Relaxed structures from a DFT study of the etch step (*O)SiF3 + HCl(g) → *OH + SiClF3(g) (HCl breaking the last Si-O back bond; once the site has reacted with 2 HF) on amorphous SiO2 with 1.4 free OH per nm²

They can include metastable forms, forms that only their symmetry keeps from distorting, and reference structures, such as a clean host or a free molecule. Many lattices were held, and may come from another functional. Learned potentials proposed many of the starting structures, and made any amorphous part.

A slab (1 Cl, 3 F, 10 H, 57 O and 29 Si atoms), relaxed in r2SCAN+rVV10 with the first 34 atoms held:
100
Lattice="12.0481 0 0 -0.1842 12.0409 0 0 0 25" pbc="T T F"
H 6.495 8.504 6
H 1.397 2.37 6.221
H 5.891 4.253 6.189
H 11.44 11.547 6.235
O 0.269 11.591 6.618
O 0.771 2.226 6.933
O 8.161 3.645 7.092
H 10.633 4.226 7.212
Si 6.606 3.958 7.436
Si 6.571 8.685 7.449
Si 0.771 0.764 7.654
O 7.192 10.182 7.744
H 2.94 4.14 7.884
Si 9.444 3.98 8.027
O 5.941 2.668 8.148
O 7.549 7.546 8.092
O 5.076 8.57 8.086
O 2.237 0.405 8.21
O 6.488 5.182 8.481
O 9.145 0.083 8.704
O 11.695 0.874 8.784
O 9.067 5.368 8.81
O 3.884 10.753 8.875
O 9.703 2.679 8.951
Si 7.654 6.183 8.968
Si 7.948 10.878 9.001
Si 3.326 0.06 9.347
Si 10.2 1.178 9.301
Si 4.285 9.267 9.312
O 8.806 9.659 9.647
O 2.968 8.441 9.835
O 6.863 11.426 10.101
O 5.329 9.28 10.562
O 2.308 11.819 10.685
Si 3.038 4.287 9.374
O 4.468 1.137 9.629
Si 5.36 2.459 9.622
O 3.108 5.88 9.555
O 4.411 3.692 10.028
O 1.809 3.654 10.231
O 6.679 2.344 10.544
O 7.322 6.417 10.537
Si 2.891 7.045 10.624
O 10.343 1.045 10.883
O 1.464 6.907 11.328
Si 9.114 9.451 11.265
O 9.071 3.191 11.593
O 11.725 3.166 11.664
Si 1.278 3.346 11.747
O 4.148 7.091 11.676
O 10.552 10.026 11.688
Si 7.042 11.526 11.705
Si 7.664 2.445 11.787
O 8.999 7.898 11.767
Si 10.417 2.294 11.93
Si 5.032 8.449 11.945
Si 7.657 6.989 12.012
O 7.961 10.265 12.073
Si 1.96 0.288 12.15
O 8.106 0.851 12.182
O 1.949 1.933 12.232
H 10.784 6.806 12.462
O 6.441 7.946 12.536
O 0.279 11.79 12.477
O 11.342 6.033 12.613
O 5.717 11.77 12.59
O 1.529 4.671 12.696
Si 0.9 6.203 12.684
O 4.193 9.386 12.916
O 6.853 3.013 13.021
Si 11.219 10.722 13.019
O 7.761 5.833 13.146
H 4.874 5.895 13.201
O 2.798 11.692 13.236
O 10.289 1.65 13.372
O -0.046 9.532 13.797
O 1.338 7.22 13.881
O 10 11.356 13.916
Si 9.092 0.589 13.962
O 5.215 5.451 13.986
Si 3.528 10.432 13.956
Si 5.952 11.977 14.251
Si 6.762 5.496 14.431
O 7.547 11.639 14.392
Si 7.067 2.611 14.597
F 8.73 8.454 14.639
Si 1.068 8.666 14.622
O 5.912 1.463 14.813
O 2.425 9.562 14.758
O 4.765 11.036 14.848
O 8.481 1.875 14.874
O 7.022 4.092 15.251
Cl 10.44 5.562 15.54
O 7.05 6.659 15.531
Si 7.802 8.025 15.836
O 0.576 8.389 16.132
F 6.769 9.17 16.102
H -0.08 7.695 16.252
H 10.022 5.374 16.737
F 8.702 7.885 17.115

A slab (1 Cl, 3 F, 10 H, 57 O and 29 Si atoms), relaxed in r2SCAN+rVV10 with the first 34 atoms held:
100
Lattice="12.0481 0 0 -0.1842 12.0409 0 0 0 25" pbc="T T F"
H 6.495 8.504 6
H 1.397 2.37 6.221
H 5.891 4.253 6.189
H 11.44 11.547 6.235
O 0.269 11.591 6.618
O 0.771 2.226 6.933
O 8.161 3.645 7.092
H 10.633 4.226 7.212
Si 6.606 3.958 7.436
Si 6.571 8.685 7.449
Si 0.771 0.764 7.654
O 7.192 10.182 7.744
H 2.94 4.14 7.884
Si 9.444 3.98 8.027
O 5.941 2.668 8.148
O 7.549 7.546 8.092
O 5.076 8.57 8.086
O 2.237 0.405 8.21
O 6.488 5.182 8.481
O 9.145 0.083 8.704
O 11.695 0.874 8.784
O 9.067 5.368 8.81
O 3.884 10.753 8.875
O 9.703 2.679 8.951
Si 7.654 6.183 8.968
Si 7.948 10.878 9.001
Si 3.326 0.06 9.347
Si 10.2 1.178 9.301
Si 4.285 9.267 9.312
O 8.806 9.659 9.647
O 2.968 8.441 9.835
O 6.863 11.426 10.101
O 5.329 9.28 10.562
O 2.308 11.819 10.685
Si 3.041 4.286 9.375
O 4.465 1.139 9.631
Si 5.362 2.458 9.622
O 3.092 5.879 9.562
O 4.418 3.696 10.028
O 1.815 3.646 10.231
O 6.686 2.322 10.533
O 7.332 6.415 10.541
Si 2.881 7.048 10.628
O 10.339 1.047 10.885
O 1.458 6.923 11.344
Si 9.117 9.441 11.262
O 9.064 3.191 11.591
O 11.724 3.172 11.649
Si 1.276 3.35 11.746
O 4.142 7.088 11.675
O 10.564 10.011 11.666
Si 7.047 11.517 11.704
Si 7.66 2.441 11.783
O 8.996 7.895 11.783
Si 10.417 2.303 11.927
Si 5.027 8.447 11.94
Si 7.649 6.988 12.025
Si 1.965 0.293 12.149
O 7.972 10.264 12.071
O 8.111 0.845 12.196
O 1.944 1.937 12.238
H 10.761 6.794 12.494
O 6.434 7.951 12.526
O 0.287 11.785 12.467
O 11.332 6.027 12.626
O 5.723 11.756 12.589
O 1.523 4.677 12.693
Si 0.886 6.207 12.692
O 4.172 9.386 12.896
O 6.826 2.996 13.004
Si 11.217 10.723 12.993
H 4.815 5.865 13.14
O 7.74 5.842 13.169
O 2.806 11.705 13.239
O 10.291 1.671 13.375
O -0.065 9.54 13.803
Si 9.083 0.601 13.935
O 5.167 5.34 13.869
O 1.315 7.222 13.899
Si 3.525 10.431 13.944
O 9.989 11.371 13.859
Si 5.953 11.957 14.25
Si 6.685 5.484 14.403
O 7.55 11.622 14.401
Si 7.034 2.602 14.582
Si 1.057 8.68 14.62
F 8.905 8.743 14.631
O 2.418 9.569 14.745
O 5.895 1.44 14.807
O 8.455 1.876 14.846
O 4.773 11.005 14.845
O 6.952 4.078 15.236
O 6.917 6.697 15.461
O 0.586 8.442 16.145
Si 8.676 9.115 16.136
H 6.405 6.667 16.274
H -0.085 7.782 16.33
F 7.159 9.336 16.447
F 9.434 10.441 16.483
Cl 9.435 7.66 17.303

A slab (1 Cl, 3 F, 10 H, 57 O and 29 Si atoms), relaxed in r2SCAN+rVV10 with the first 34 atoms held:
100
Lattice="12.0481 0 0 -0.1842 12.0409 0 0 0 25" pbc="T T F"
H 6.495 8.504 6
H 1.397 2.37 6.221
H 5.891 4.253 6.189
H 11.44 11.547 6.235
O 0.269 11.591 6.618
O 0.771 2.226 6.933
O 8.161 3.645 7.092
H 10.633 4.226 7.212
Si 6.606 3.958 7.436
Si 6.571 8.685 7.449
Si 0.771 0.764 7.654
O 7.192 10.182 7.744
H 2.94 4.14 7.884
Si 9.444 3.98 8.027
O 5.941 2.668 8.148
O 7.549 7.546 8.092
O 5.076 8.57 8.086
O 2.237 0.405 8.21
O 6.488 5.182 8.481
O 9.145 0.083 8.704
O 11.695 0.874 8.784
O 9.067 5.368 8.81
O 3.884 10.753 8.875
O 9.703 2.679 8.951
Si 7.654 6.183 8.968
Si 7.948 10.878 9.001
Si 3.326 0.06 9.347
Si 10.2 1.178 9.301
Si 4.285 9.267 9.312
O 8.806 9.659 9.647
O 2.968 8.441 9.835
O 6.863 11.426 10.101
O 5.329 9.28 10.562
O 2.308 11.819 10.685
Si 3.039 4.285 9.378
O 4.471 1.136 9.634
Si 5.364 2.458 9.622
O 3.092 5.877 9.57
O 4.417 3.693 10.03
O 1.816 3.635 10.234
O 6.694 2.333 10.536
O 7.314 6.391 10.539
Si 2.877 7.049 10.635
O 10.352 1.052 10.884
Si 9.12 9.445 11.261
O 1.455 6.912 11.35
O 9.081 3.192 11.62
O 11.74 3.184 11.7
O 4.136 7.094 11.684
O 8.973 7.907 11.736
O 10.557 10.033 11.672
Si 7.047 11.522 11.702
Si 7.668 2.45 11.786
Si 1.303 3.347 11.761
Si 10.437 2.294 11.932
Si 5.033 8.443 11.942
Si 7.663 6.99 12.002
O 7.974 10.278 12.076
Si 1.967 0.282 12.155
O 8.119 0.852 12.196
O 1.957 1.926 12.244
O 6.436 7.931 12.53
O 0.285 11.787 12.479
O 11.366 6.106 12.607
O 5.728 11.782 12.592
O 1.59 4.666 12.703
Si 0.923 6.196 12.712
O 4.206 9.391 12.913
O 6.828 3.014 13.006
Si 11.226 10.707 13.005
O 7.782 5.836 13.15
H 10.892 5.52 13.212
O 2.808 11.689 13.242
O 10.308 1.644 13.375
H 4.926 6.011 13.353
O -0.036 9.532 13.797
Si 9.091 0.574 13.924
O 1.368 7.211 13.912
O 9.999 11.349 13.895
Si 3.533 10.423 13.958
O 5.277 5.631 14.166
Si 5.955 11.976 14.251
O 7.552 11.655 14.408
Si 6.851 5.539 14.491
F 8.724 8.55 14.525
Si 7.047 2.62 14.581
Si 1.07 8.665 14.63
O 5.916 1.462 14.82
O 8.491 1.905 14.832
O 2.438 9.552 14.762
O 4.781 11.025 14.85
H 9.788 3.286 15
O 7.039 4.088 15.248
Cl 10.443 4.392 15.239
O 7.324 6.629 15.605
Si 8.289 7.864 15.869
O 0.573 8.431 16.144
H 11.782 7.991 16.306
F 9.623 7.426 16.587
F 7.585 8.924 16.776

A slab (1 Cl, 3 F, 10 H, 57 O and 29 Si atoms), relaxed in r2SCAN+rVV10 with the first 34 atoms held:
100
Lattice="12.0481 0 0 -0.1842 12.0409 0 0 0 25" pbc="T T F"
H 6.495 8.504 6
H 1.397 2.37 6.221
H 5.891 4.253 6.189
H 11.44 11.547 6.235
O 0.269 11.591 6.618
O 0.771 2.226 6.933
O 8.161 3.645 7.092
H 10.633 4.226 7.212
Si 6.606 3.958 7.436
Si 6.571 8.685 7.449
Si 0.771 0.764 7.654
O 7.192 10.182 7.744
H 2.94 4.14 7.884
Si 9.444 3.98 8.027
O 5.941 2.668 8.148
O 7.549 7.546 8.092
O 5.076 8.57 8.086
O 2.237 0.405 8.21
O 6.488 5.182 8.481
O 9.145 0.083 8.704
O 11.695 0.874 8.784
O 9.067 5.368 8.81
O 3.884 10.753 8.875
O 9.703 2.679 8.951
Si 7.654 6.183 8.968
Si 7.948 10.878 9.001
Si 3.326 0.06 9.347
Si 10.2 1.178 9.301
Si 4.285 9.267 9.312
O 8.806 9.659 9.647
O 2.968 8.441 9.835
O 6.863 11.426 10.101
O 5.329 9.28 10.562
O 2.308 11.819 10.685
Si 3.037 4.286 9.377
O 4.468 1.137 9.631
Si 5.359 2.458 9.621
O 3.093 5.878 9.567
O 4.415 3.694 10.028
O 1.814 3.64 10.233
O 6.681 2.328 10.54
O 7.322 6.407 10.538
Si 2.897 7.048 10.635
O 10.329 1.043 10.885
Si 9.116 9.445 11.26
O 1.486 6.935 11.366
O 9.061 3.189 11.608
O 11.722 3.159 11.651
Si 1.274 3.345 11.749
O 4.168 7.084 11.671
O 10.556 10.021 11.674
Si 7.039 11.517 11.704
Si 7.653 2.445 11.79
O 9.001 7.892 11.752
Si 10.415 2.295 11.929
Si 5.041 8.445 11.942
Si 7.66 6.985 12.01
O 7.967 10.265 12.072
Si 1.96 0.286 12.152
O 8.104 0.846 12.2
O 1.944 1.931 12.241
H 10.767 6.82 12.447
O 11.328 6.04 12.537
O 6.454 7.953 12.53
O 0.278 11.787 12.474
O 5.715 11.765 12.588
O 1.514 4.673 12.691
Si 0.875 6.204 12.689
O 4.194 9.379 12.908
O 6.817 3.007 13.013
Si 11.215 10.717 13.007
O 7.765 5.83 13.148
O 2.797 11.686 13.238
O 10.286 1.649 13.373
H 4.933 5.997 13.353
O -0.064 9.532 13.8
Si 9.075 0.577 13.928
O 1.275 7.203 13.917
Si 3.519 10.415 13.95
O 9.984 11.351 13.889
O 5.277 5.653 14.184
Si 5.943 11.964 14.25
O 7.539 11.638 14.398
Si 6.851 5.531 14.503
F 8.903 8.404 14.532
Si 7.036 2.608 14.588
Si 1.041 8.665 14.635
O 2.417 9.54 14.742
O 5.901 1.449 14.817
O 8.471 1.884 14.847
O 4.765 11.012 14.845
H 9.823 3.308 15.155
O 7.023 4.077 15.254
Cl 10.456 4.414 15.388
O 7.339 6.617 15.612
Si 8.316 7.841 15.881
O 0.566 8.454 16.158
H 11.841 7.916 16.351
F 7.56 8.995 16.616
F 9.557 7.437 16.759

A slab (1 Cl, 3 F, 10 H, 57 O and 29 Si atoms), relaxed in r2SCAN+rVV10 with the first 34 atoms held:
100
Lattice="12.0481 0 0 -0.1842 12.0409 0 0 0 25" pbc="T T F"
H 6.495 8.504 6
H 1.397 2.37 6.221
H 5.891 4.253 6.189
H 11.44 11.547 6.235
O 0.269 11.591 6.618
O 0.771 2.226 6.933
O 8.161 3.645 7.092
H 10.633 4.226 7.212
Si 6.606 3.958 7.436
Si 6.571 8.685 7.449
Si 0.771 0.764 7.654
O 7.192 10.182 7.744
H 2.94 4.14 7.884
Si 9.444 3.98 8.027
O 5.941 2.668 8.148
O 7.549 7.546 8.092
O 5.076 8.57 8.086
O 2.237 0.405 8.21
O 6.488 5.182 8.481
O 9.145 0.083 8.704
O 11.695 0.874 8.784
O 9.067 5.368 8.81
O 3.884 10.753 8.875
O 9.703 2.679 8.951
Si 7.654 6.183 8.968
Si 7.948 10.878 9.001
Si 3.326 0.06 9.347
Si 10.2 1.178 9.301
Si 4.285 9.267 9.312
O 8.806 9.659 9.647
O 2.968 8.441 9.835
O 6.863 11.426 10.101
O 5.329 9.28 10.562
O 2.308 11.819 10.685
Si 3.038 4.285 9.376
O 4.467 1.138 9.631
Si 5.36 2.458 9.62
O 3.093 5.877 9.562
O 4.416 3.694 10.029
O 1.813 3.641 10.231
O 6.685 2.325 10.532
O 7.319 6.417 10.535
Si 2.895 7.047 10.631
O 10.333 1.05 10.886
Si 9.114 9.443 11.263
O 1.484 6.929 11.362
O 9.059 3.194 11.603
O 11.724 3.166 11.656
Si 1.277 3.346 11.748
O 4.166 7.083 11.666
O 10.555 10.018 11.679
Si 7.04 11.518 11.704
Si 7.654 2.445 11.784
O 8.993 7.895 11.768
Si 10.414 2.303 11.929
Si 5.038 8.445 11.942
Si 7.653 6.984 12.013
Si 1.957 0.288 12.149
O 7.965 10.265 12.074
O 8.106 0.847 12.196
O 1.945 1.932 12.24
O 6.448 7.953 12.537
O 0.272 11.794 12.468
O 11.34 6.035 12.565
H 10.764 6.808 12.582
O 5.714 11.762 12.586
O 1.527 4.672 12.69
Si 0.888 6.202 12.694
O 4.184 9.379 12.902
O 6.809 2.997 13.003
Si 11.209 10.728 13.007
O 7.739 5.818 13.138
H 4.871 5.931 13.215
O 2.79 11.686 13.238
O 10.28 1.665 13.377
O -0.062 9.554 13.811
Si 9.069 0.591 13.927
O 1.31 7.207 13.912
Si 3.516 10.416 13.946
O 9.979 11.365 13.884
O 5.199 5.512 14.019
Si 5.94 11.961 14.248
Si 6.754 5.504 14.442
O 7.537 11.649 14.394
Si 7.016 2.607 14.581
Si 1.033 8.668 14.62
F 8.967 8.237 14.671
O 2.416 9.538 14.741
O 5.886 1.445 14.812
O 8.457 1.898 14.845
O 4.76 11.01 14.842
H 9.787 3.364 15.195
O 6.966 4.079 15.238
Cl 10.374 4.492 15.441
O 7.099 6.641 15.545
Si 8.007 7.906 15.876
O 0.415 8.431 16.091
F 7.102 9.157 16.138
H 0.733 7.699 16.622
F 8.882 7.656 17.147

A slab (1 Cl, 3 F, 10 H, 57 O and 29 Si atoms), relaxed in r2SCAN+rVV10 with the first 34 atoms held:
100
Lattice="12.0481 0 0 -0.1842 12.0409 0 0 0 25" pbc="T T F"
H 6.495 8.504 6
H 1.397 2.37 6.221
H 5.891 4.253 6.189
H 11.44 11.547 6.235
O 0.269 11.591 6.618
O 0.771 2.226 6.933
O 8.161 3.645 7.092
H 10.633 4.226 7.212
Si 6.606 3.958 7.436
Si 6.571 8.685 7.449
Si 0.771 0.764 7.654
O 7.192 10.182 7.744
H 2.94 4.14 7.884
Si 9.444 3.98 8.027
O 5.941 2.668 8.148
O 7.549 7.546 8.092
O 5.076 8.57 8.086
O 2.237 0.405 8.21
O 6.488 5.182 8.481
O 9.145 0.083 8.704
O 11.695 0.874 8.784
O 9.067 5.368 8.81
O 3.884 10.753 8.875
O 9.703 2.679 8.951
Si 7.654 6.183 8.968
Si 7.948 10.878 9.001
Si 3.326 0.06 9.347
Si 10.2 1.178 9.301
Si 4.285 9.267 9.312
O 8.806 9.659 9.647
O 2.968 8.441 9.835
O 6.863 11.426 10.101
O 5.329 9.28 10.562
O 2.308 11.819 10.685
Si 3.039 4.287 9.374
O 4.468 1.137 9.63
Si 5.361 2.459 9.622
O 3.11 5.881 9.558
O 4.413 3.692 10.028
O 1.811 3.654 10.232
O 6.679 2.341 10.544
O 7.322 6.417 10.536
Si 2.891 7.046 10.626
O 10.344 1.045 10.883
O 1.465 6.908 11.331
Si 9.114 9.451 11.264
O 9.071 3.191 11.592
O 11.726 3.169 11.664
Si 1.279 3.347 11.748
O 4.147 7.093 11.679
O 10.553 10.026 11.687
Si 7.043 11.526 11.705
Si 7.665 2.445 11.786
O 9 7.897 11.765
Si 10.419 2.296 11.928
Si 5.033 8.45 11.946
Si 7.658 6.989 12.011
O 7.961 10.265 12.073
Si 1.961 0.289 12.15
O 8.11 0.851 12.183
O 1.948 1.934 12.235
H 10.785 6.807 12.471
O 6.442 7.945 12.536
O 0.28 11.791 12.477
O 11.344 6.033 12.619
O 5.719 11.772 12.59
O 1.531 4.671 12.697
Si 0.901 6.203 12.688
O 4.196 9.388 12.917
O 6.854 3.012 13.021
Si 11.22 10.721 13.017
O 7.765 5.832 13.145
H 4.879 5.907 13.211
O 2.8 11.696 13.236
O 10.29 1.653 13.371
O -0.045 9.532 13.796
O 1.341 7.22 13.884
O 10.001 11.358 13.914
Si 9.093 0.59 13.957
O 5.221 5.461 13.994
Si 3.528 10.434 13.955
Si 5.954 11.978 14.251
Si 6.769 5.497 14.434
O 7.549 11.639 14.389
Si 7.07 2.61 14.596
F 8.742 8.446 14.623
Si 1.068 8.668 14.623
O 5.915 1.463 14.816
O 2.425 9.565 14.757
O 4.765 11.039 14.848
O 8.483 1.874 14.874
O 7.024 4.091 15.25
O 7.069 6.655 15.535
Cl 10.476 5.569 15.555
Si 7.808 8.033 15.821
O 0.572 8.394 16.132
F 6.765 9.176 16.054
H -0.073 7.689 16.252
H 10.092 5.361 16.76
F 8.695 7.926 17.111

A slab (10 H, 57 O and 28 Si atoms), relaxed in r2SCAN+rVV10 with the first 34 atoms held:
95
Lattice="12.0481 0 0 -0.1842 12.0409 0 0 0 25" pbc="T T F"
H 6.495 8.504 6
H 1.397 2.37 6.221
H 5.891 4.253 6.189
H 11.44 11.547 6.235
O 0.269 11.591 6.618
O 0.771 2.226 6.933
O 8.161 3.645 7.092
H 10.633 4.226 7.212
Si 6.606 3.958 7.436
Si 6.571 8.685 7.449
Si 0.771 0.764 7.654
O 7.192 10.182 7.744
H 2.94 4.14 7.884
Si 9.444 3.98 8.027
O 5.941 2.668 8.148
O 7.549 7.546 8.092
O 5.076 8.57 8.086
O 2.237 0.405 8.21
O 6.488 5.182 8.481
O 9.145 0.083 8.704
O 11.695 0.874 8.784
O 9.067 5.368 8.81
O 3.884 10.753 8.875
O 9.703 2.679 8.951
Si 7.654 6.183 8.968
Si 7.948 10.878 9.001
Si 3.326 0.06 9.347
Si 10.2 1.178 9.301
Si 4.285 9.267 9.312
O 8.806 9.659 9.647
O 2.968 8.441 9.835
O 6.863 11.426 10.101
O 5.329 9.28 10.562
O 2.308 11.819 10.685
Si 3.039 4.286 9.374
O 4.466 1.139 9.632
Si 5.361 2.459 9.622
O 3.095 5.88 9.555
O 4.415 3.696 10.028
O 1.813 3.649 10.234
O 6.685 2.334 10.535
O 7.339 6.423 10.539
Si 2.886 7.045 10.625
O 10.345 1.048 10.884
O 1.465 6.911 11.343
Si 9.112 9.447 11.266
O 9.068 3.192 11.598
O 11.726 3.173 11.665
O 4.149 7.085 11.667
O 10.556 10.021 11.682
Si 7.043 11.526 11.703
Si 7.66 2.448 11.785
Si 1.28 3.349 11.75
O 8.994 7.905 11.805
Si 10.419 2.299 11.93
Si 5.03 8.444 11.94
Si 7.649 6.985 12.027
O 7.966 10.271 12.072
Si 1.964 0.29 12.15
O 8.11 0.851 12.186
O 1.945 1.933 12.239
H 10.787 6.799 12.549
O 6.438 7.953 12.526
O 0.287 11.782 12.48
O 5.716 11.772 12.585
O 1.542 4.671 12.7
O 11.357 6.027 12.658
Si 0.911 6.204 12.703
O 4.179 9.387 12.895
O 6.828 3.004 13.008
Si 11.213 10.724 13.013
H 4.881 5.86 13.14
O 7.734 5.83 13.159
O 2.808 11.704 13.238
O 10.294 1.653 13.372
O -0.068 9.535 13.814
Si 9.083 0.595 13.944
O 1.368 7.229 13.892
Si 3.533 10.432 13.941
O 9.99 11.36 13.899
O 5.186 5.48 13.97
Si 5.952 11.975 14.245
O 7.544 11.639 14.389
Si 6.724 5.519 14.456
Si 7.05 2.613 14.585
Si 1.06 8.678 14.61
O 2.427 9.567 14.746
O 5.903 1.456 14.813
O 4.775 11.018 14.843
O 8.468 1.881 14.851
O 6.994 4.086 15.244
O 6.957 6.688 15.551
O 0.457 8.418 16.087
H 7.542 6.51 16.29
H 0.991 7.915 16.705

A slab (10 H, 57 O and 28 Si atoms), relaxed in r2SCAN+rVV10 with the first 34 atoms held:
95
Lattice="12.0481 0 0 -0.1842 12.0409 0 0 0 25" pbc="T T F"
H 6.495 8.504 6
H 1.397 2.37 6.221
H 5.891 4.253 6.189
H 11.44 11.547 6.235
O 0.269 11.591 6.618
O 0.771 2.226 6.933
O 8.161 3.645 7.092
H 10.633 4.226 7.212
Si 6.606 3.958 7.436
Si 6.571 8.685 7.449
Si 0.771 0.764 7.654
O 7.192 10.182 7.744
H 2.94 4.14 7.884
Si 9.444 3.98 8.027
O 5.941 2.668 8.148
O 7.549 7.546 8.092
O 5.076 8.57 8.086
O 2.237 0.405 8.21
O 6.488 5.182 8.481
O 9.145 0.083 8.704
O 11.695 0.874 8.784
O 9.067 5.368 8.81
O 3.884 10.753 8.875
O 9.703 2.679 8.951
Si 7.654 6.183 8.968
Si 7.948 10.878 9.001
Si 3.326 0.06 9.347
Si 10.2 1.178 9.301
Si 4.285 9.267 9.312
O 8.806 9.659 9.647
O 2.968 8.441 9.835
O 6.863 11.426 10.101
O 5.329 9.28 10.562
O 2.308 11.819 10.685
Si 3.037 4.287 9.374
O 4.467 1.139 9.632
Si 5.36 2.46 9.622
O 3.092 5.879 9.562
O 4.413 3.695 10.027
O 1.811 3.647 10.231
O 6.681 2.337 10.541
O 7.339 6.422 10.539
Si 2.883 7.048 10.629
O 10.342 1.044 10.883
O 1.459 6.92 11.344
Si 9.114 9.449 11.265
O 9.069 3.189 11.598
O 11.725 3.167 11.662
Si 1.277 3.348 11.747
O 4.141 7.091 11.678
O 10.556 10.023 11.682
Si 7.043 11.526 11.703
Si 7.66 2.446 11.788
O 8.996 7.906 11.802
Si 10.418 2.294 11.93
Si 5.03 8.446 11.941
Si 7.651 6.987 12.025
O 7.965 10.27 12.072
Si 1.966 0.291 12.151
O 8.109 0.849 12.186
O 1.946 1.935 12.238
H 10.769 6.788 12.488
O 6.436 7.947 12.527
O 0.289 11.783 12.481
O 11.34 6.024 12.638
O 5.718 11.77 12.587
O 1.529 4.673 12.695
Si 0.894 6.204 12.695
O 4.184 9.39 12.899
O 6.837 3.004 13.017
Si 11.22 10.721 13.012
O 7.754 5.833 13.157
H 4.866 5.923 13.247
O 2.811 11.707 13.239
O 10.295 1.646 13.371
O -0.056 9.528 13.804
Si 9.087 0.588 13.948
O 1.329 7.219 13.899
Si 3.535 10.436 13.944
O 9.997 11.353 13.904
O 5.213 5.432 13.999
Si 5.956 11.971 14.246
O 7.548 11.631 14.389
Si 6.764 5.508 14.455
Si 7.055 2.606 14.593
Si 1.074 8.677 14.62
O 2.43 9.571 14.746
O 5.907 1.451 14.816
O 4.779 11.016 14.846
O 8.472 1.871 14.856
O 7.001 4.078 15.257
O 7.134 6.693 15.497
O 0.619 8.438 16.15
H -0.071 7.797 16.328
H 6.768 6.64 16.382

A slab (10 H, 57 O and 28 Si atoms), relaxed in r2SCAN+rVV10 with the first 34 atoms held:
95
Lattice="12.0481 0 0 -0.1842 12.0409 0 0 0 25" pbc="T T F"
H 6.495 8.504 6
H 1.397 2.37 6.221
H 5.891 4.253 6.189
H 11.44 11.547 6.235
O 0.269 11.591 6.618
O 0.771 2.226 6.933
O 8.161 3.645 7.092
H 10.633 4.226 7.212
Si 6.606 3.958 7.436
Si 6.571 8.685 7.449
Si 0.771 0.764 7.654
O 7.192 10.182 7.744
H 2.94 4.14 7.884
Si 9.444 3.98 8.027
O 5.941 2.668 8.148
O 7.549 7.546 8.092
O 5.076 8.57 8.086
O 2.237 0.405 8.21
O 6.488 5.182 8.481
O 9.145 0.083 8.704
O 11.695 0.874 8.784
O 9.067 5.368 8.81
O 3.884 10.753 8.875
O 9.703 2.679 8.951
Si 7.654 6.183 8.968
Si 7.948 10.878 9.001
Si 3.326 0.06 9.347
Si 10.2 1.178 9.301
Si 4.285 9.267 9.312
O 8.806 9.659 9.647
O 2.968 8.441 9.835
O 6.863 11.426 10.101
O 5.329 9.28 10.562
O 2.308 11.819 10.685
Si 3.037 4.287 9.375
O 4.466 1.139 9.631
Si 5.36 2.46 9.622
O 3.093 5.88 9.562
O 4.414 3.695 10.026
O 1.812 3.647 10.232
O 6.682 2.336 10.539
O 7.34 6.422 10.54
Si 2.883 7.048 10.63
O 10.342 1.044 10.883
O 1.46 6.921 11.344
Si 9.113 9.449 11.265
O 9.069 3.189 11.596
O 11.726 3.165 11.663
Si 1.278 3.348 11.748
O 4.141 7.091 11.678
O 10.556 10.024 11.68
Si 7.042 11.525 11.703
Si 7.661 2.445 11.786
O 8.996 7.906 11.803
Si 10.418 2.294 11.93
Si 5.029 8.447 11.941
Si 7.651 6.987 12.026
O 7.964 10.269 12.072
Si 1.965 0.291 12.15
O 8.109 0.848 12.186
O 1.948 1.935 12.238
H 10.77 6.789 12.479
O 6.435 7.947 12.527
O 0.286 11.787 12.478
O 11.339 6.024 12.628
O 5.715 11.77 12.584
O 1.53 4.674 12.696
Si 0.893 6.204 12.693
O 4.181 9.39 12.899
O 6.838 3.003 13.015
Si 11.218 10.723 13.01
O 7.752 5.835 13.16
H 4.861 5.928 13.243
O 2.805 11.703 13.24
O 10.291 1.649 13.372
O -0.056 9.532 13.801
Si 9.084 0.588 13.947
O 1.324 7.218 13.9
Si 3.53 10.433 13.945
O 9.994 11.354 13.901
O 5.207 5.427 13.989
Si 5.952 11.971 14.244
O 7.544 11.632 14.388
Si 6.756 5.507 14.452
Si 7.053 2.606 14.591
Si 1.068 8.676 14.621
O 2.428 9.565 14.749
O 5.903 1.451 14.813
O 4.775 11.017 14.845
O 8.469 1.871 14.859
O 6.994 4.077 15.254
O 7.116 6.692 15.498
O 0.602 8.437 16.148
H -0.109 7.815 16.316
H 6.698 6.666 16.361
